Calculated properties

R-3m Bi(0001) on P-4m2 AlGaAs2(100) [zincblende (110)]; r2SCAN+rVV10 with HSE06 band edges (remark: this method failed a lab check: a barrier's change between two metals on one substrate); n-SBH: 1.06 eV; p-SBH: 0.694 eV
PdCoO2(01-12)/YInO3(11-20) interface; r2SCAN+rVV10; minimum interfacial distance: 2.02 angstrom; dipole potential step across the interface: 1.02 eV
IrAs3(100)/Cu2CdGeTe4(001) interface; r2SCAN+rVV10; ideal work of separation: 0.798 J m-2; minimum interfacial distance: 2.40 angstrom; dipole potential step across the interface: 0.717 eV
Li(110)/YPt3(111) interface; r2SCAN+rVV10; ideal work of separation: 2.40 J m-2; minimum interfacial distance: 2.39 angstrom; CPD: -1.16 eV
CdGa2O4 (#62); r²SCAN; rigidity modulus: 82 GPa; Young's modulus (Y): 217 GPa
I-42d MgSiAs2(101) on F-43m InAs(100); r2SCAN+rVV10 with HSE06 band edges; valence band offset E_v(MgSiAs2) − E_v(InAs): -0.471 eV; conduction band offset E_c(MgSiAs2) − E_c(InAs): 0.995 eV
Ti8C5(01-12)/Hf3Te2(001) interface; r2SCAN+rVV10; ideal work of separation: 1.02 J m-2; minimum interfacial distance: 2.79 angstrom; CPD: 0.0294 eV
Pm-3m ZrRh3(111) on P-31m SrSb2O6(11-20); r2SCAN+rVV10 (remark: this method failed a lab check: work of separation); ideal work of separation: 3.04 J m-2
CuGaS2(101) deposited on Na2Se(110), lattice match 2; r2SCAN+rVV10 with HSE06 band edges; valence band offset E_v(CuGaS2) − E_v(Na2Se): 0.740 eV; conduction band offset E_c(CuGaS2) − E_c(Na2Se): -0.0239 eV
Te(10-10)/GeSe(100) interface; r2SCAN+rVV10; ideal work of separation: 0.318 J m-2; minimum interfacial distance: 3.42 angstrom; dipole potential step across the interface: 0.0202 eV
Pna21 BeSiN2(100) on Fm-3m CoO(100); r2SCAN+rVV10 with HSE06 band edges; valence band offset E_v(BeSiN2) − E_v(CoO): -0.926 eV; conduction band offset E_c(BeSiN2) − E_c(CoO): 1.96 eV
HfC(100)/orthorhombic BaTiO3(100) interface; r2SCAN+rVV10 (remark: this method failed a lab check: work of separation); ideal work of separation: 1.42 J m-2
Pt(110)/Y2S3(10-1); r2SCAN+rVV10 with HSE06 band edges (remark: this method failed a lab check: a barrier's change between two metals on one substrate); n-SBH: 1.34 eV; p-SBH: 1.00 eV
Ba2TaO4 (#139); r²SCAN; K_0: 124 GPa
Fm-3m Al(110) on Fm-3m SrTe(100), fit 2; r2SCAN+rVV10 (remark: this method failed a lab check: work of separation); ideal work of separation: 0.527 J m-2
Co in Cu at 600 K; r²SCAN; ΔG_seg (bulk → GB): -0.070 eV; grain boundary segregation energy for the lowest-energy site: -0.074 eV; solute misfit volume: 0.419 Å³